Calculated properties

At the HSE06 level, Hg2TeS (space group No. 115) shows a computed band-gap energy of 0.00 eV.